Simulation summary

In3BiSe (P21/m, monoclinic) by r2SCAN+rVV10 → net moment 0.00 μB per atom
Sr3IrO6 (Pa-3, cubic) by r2SCAN+rVV10 → largest atomic moment 1.19 μB, magnetisation 0.00 T, lead of parallel spins over the best other order -32 meV per magnetic atom
Ba8NiTa16O24(PO3)(PO4)15 (R3) by DFT-r2SCAN → net moment 0.00 μB per atom
MgReB4 (Pbam, orthorhombic) by DFT-r2SCAN → shear modulus 148 GPa, Young's modulus 364 GPa